Crystal; Space group; System; expt.; Functional; Remark; Result
tetragonal Ba3NiO5; No. 140; point defect N_O (next to 6 Ba), 1 of 20 replaced; -; DFT-PBEsol; -; substitution energy 4.9 eV
monoclinic PdCuAg3Au3; No. 5; -; -; EAM (force field); -; volume 16 Å³ per atom
tetragonal La2Pt3SnSi4; No. 115; neutral point defect V_Pt (5-fold site), 30-atom cell, chemical potentials of the pure elements; -; DFT-r2SCAN; doubtful; formation energy 2.1 eV
monoclinic HfTa3N6; No. 11; -; -; DFT-HSE06; -; density of states within about 0.4 eV of the Fermi level 0.174 states/eV per atom
trigonal Cs2PdNiH6; No. 164; -; -; PBEsol+DMFT; -; "largest lasting moment of a d shell in the paramagnet 0.032 μB; largest instantaneous moment of a d shell 0.973 μB"
cubic ZrTiTa12W2; No. 202; -; -; SCAN+rVV10; -; volume 18 Å³ per atom
hexagonal MgB2; -; point defect Na_Mg, 1 of 8 replaced; -; DFT-HSE06; -; substitution energy 1.8 eV
Fe3Ir8; -; (100) film, about 8 Å thick ({510} on the underlying cubic axes); -; DFT-PBEsol; -; calculated band gap 0.0 eV
La4PS3; I4/mmm; -; -; HSE12s; -; volume 26 Å³ per atom
hexagonal In2BiSb3; No. 187; -; -; DFT-r2SCAN; -; formation energy 0.1 eV per atom
triclinic SbAs3N4O4; No. 1; -; -; DFT-HSE06; doubtful; hole mass (harmonic mean over directions) 2.167 m_e
tetragonal Zn2TiO4; No. 95; point defect P_Zn (4-fold site), 1 of 8 replaced; undoped Zn2TiO4 (cubic inverse spinel, Fd-3m): optical gap = 3.56 eV (direct Tauc plot, phase assigned within multiphase powder, diffuse reflectance Tauc plot); PBEsol+U+SOC; doubtful; calculated widest gap near the Fermi level 1.155 eV
9R perovskite BaSiO3; -; point defect Ni_Si (site 1 of 2), 16.7% Ni doping; -; DFT (LDA); -; calculated gap between filled and empty levels 1.560 eV
triclinic GeSiC; No. 1; neutral point defect H_i, 48-atom simulation cell; -; DFT-r2SCAN; -; largest shift of a host atom 0.176 Å
Pt2PdGe4; R-3m; (11-20) surface, 6.0 Å film; -; r²SCAN+SOC; doubtful: it includes the strain energy of another functional's geometry; surface energy 1.0 J/m²
Rh4PdAl5; P4/mmm; -; -; DFT-PBEsol; -; bulk modulus 202 GPa
FeIr2; P21/m; neutral Ir vacancy (next to 6 Fe and 6 Ir), 24-atom cell; -; DFT-PBEsol; -; "density of states within about 0.4 eV of the Fermi level 1.094 states/eV per atom; spin polarisation near the Fermi level -1.77 %; net spin moment of the cell 0.762 μB; largest spin moment on one atom 2.469 μB"
CaSnP2O8; C2/m; -; -; DFT-HSE06; -; median energy of the optical transitions 13.71 eV
TiWRu3Co3; P4mm; -; -; DFT-HSE06; -; density of states within about 0.4 eV of the Fermi level 0.658 states/eV per atom
BaAg2GeS4; I222; -; -; PET-OMat-S (machine-learned potential); -; formation energy -0.8 eV per atom
In4Al4S7I; P1; close pair; -; DFT-HSE06; doubtful: it includes the strain energy of another functional's geometry; interaction energy of the pair (negative for attraction) 0.402 eV
monoclinic Ba4Se2IBr; No. 10; point defect S_Se (site 2 of 2), 1 of 8 replaced; -; BEEF-vdW; doubtful: it includes the strain energy of another functional's geometry; substitution energy -0.3 eV
CaMgPd; -; (100)-cut slab, ca. 14 Å thick, outermost magnesium exchanged for cadmium; -; DFT-PBEsol; -; "mean distance to the nearest neighbour 2.795 Å; height between the outermost atoms 13.72 Å; distance from a replaced site to the nearest atom of the rest of the film 2.687 Å"
orthorhombic Ca2Rh4GaSn3; No. 21; point defect Pb_Sn (4-fold site), 1 of 9 replaced; -; DFT (LDA); doubtful: it includes the strain energy of another functional's geometry; substitution energy 1.0 eV
monoclinic In4Al3Sb7; No. 8; neutral point defect V_Al (site 1 of 3), 42-atom cell, chemical potentials of the pure elements; -; MACE-MPA-0 (machine-learned potential); -; formation energy 1.3 eV
hexagonal Ba3Sr3Ca(0001); No. 176; d_slab = 13.7 Å; -; DFT-HSE06; -; density of states within about 0.2 eV of the Fermi level 1.272 states/eV per atom
orthorhombic MnAl; No. 51; -; -; DFT-r2SCAN; -; magnetic moment 1.4 μB per atom
monoclinic CaOBr; No. 12; -; -; HSE06+D3; -; mean spacing of the layers 9.392 Å
monoclinic Sc5SiSe4S; No. 12; -; -; MACE-MPA-0 (machine-learned potential); -; volume 22 Å³ per atom
HfSnPtS6; -; Bi substituting for Pt in a sheet, 1 in 4; -; DFT-r2SCAN; -; "calculated widest gap near the Fermi level 1.204 eV; calculated gap between filled and empty levels 0.000 eV"
4H hexagonal Ag; -; point defect Ga_Ag (site 2 of 2), 25% Ga doping; -; LAK; -; density of states within about 0.4 eV of the Fermi level 0.268 states/eV per atom
orthorhombic AgCu5; No. 65; -; -; DFT-r2SCAN; -; volume 12 Å³ per atom